Calculated properties

Formula	System	Theory	Minimum nonbonded O(ads)···Si(surf) distance [Å]	Maximum adsorption-induced O–O bond length change [Å]
O3 adsorbed on α-quartz SiO2(10-10) with 7.6 vicinal silanols per nm²	coverage 0.76 per nm², intact	r2SCAN+rVV10	3.18	0.006